DFT results

| formula | symmetry | case | functional | remark | enthalpy of formation [eV/atom] |
|---|---|---|---|---|---|
| BaCu2PAs | #107 | - | r2SCAN meta-GGA | doubtful: it includes the strain energy of another functional's geometry | -0.60 |
| SbNbO4 | #65 | - | MACE-MPA-0 (machine-learned potential) | - | -2.06 |
| Si3C5 | P-43m | - | PET-OMat-S (machine-learned potential) | - | 0.15 |
| SnGe4Te5 | #160 | - | PET-OMat-S (machine-learned potential) | - | -0.14 |
| Pb2HgH6 | #139 | - | AM05 | doubtful: it includes the strain energy of another functional's geometry | 0.48 |
| zinc indium selenide (ZnIn2Se4) | #40 | - | SevenNet-0+D3(BJ) (machine-learned potential) | - | -0.57 |
| Hf5TiN6 | #123 | - | DFT (PBE) | doubtful: it includes the strain energy of another functional's geometry | -1.81 |
| YSiGeTaO8 | #119 | - | SevenNet-0 (machine-learned potential) | - | -2.65 |
| TaWCo3Cu | #160 | - | r2SCAN meta-GGA | doubtful: it includes the strain energy of another functional's geometry | 0.17 |
| HfTi3Si4 | P21/m | P21/m order with 40% unlike pairs | DFT (PBEsol) | doubtful: it includes the strain energy of another functional's geometry | -0.84 |
| Pt2NCl | P-4m2 | - | r2SCAN meta-GGA | doubtful: it includes the strain energy of another functional's geometry | 0.27 |
| Pb4SnTe5 | I4/mmm | - | PET-MAD-S 1.6 (machine-learned potential) | - | -0.48 |
| Mg2RuO4 | #64 | - | revPBE | doubtful: it includes the strain energy of another functional's geometry | -1.51 |
| InAl2Sb2As | #156 | - | PET-OMat-S (machine-learned potential) | - | -0.18 |
| Ta2W3S5Se5 | #8 | - | r2SCAN+SOC | doubtful: it includes the strain energy of another functional's geometry | -0.86 |
| LiGe3P3 | #26 | - | DFT-LDA | - | -0.19 |
| Na2In3Sn2Pb | #47 | - | DFT (PBEsol) | doubtful: it includes the strain energy of another functional's geometry | -0.11 |
| Ga4Al2N5As | P3m1 | - | DFT (PBEsol) | doubtful: it includes the strain energy of another functional's geometry | -0.63 |
| PbGe | #216 | - | DFT (PBEsol) | - | 0.26 |
| Ca3CoNb2O9 | #1 | - | PBE+U | - | -3.01 |
| GaAl2N3 | #186 | - | DFT-LDA | doubtful: it includes the strain energy of another functional's geometry | -1.45 |
| V13Ni3 | #123 | - | DFT (PBEsol) | - | -0.07 |
| PbVCSn | #25 | - | LAK | doubtful: it includes the strain energy of another functional's geometry | 0.63 |
| Sr2TlAsI2 | P-6m2 | - | DFT (PBE) | - | -1.17 |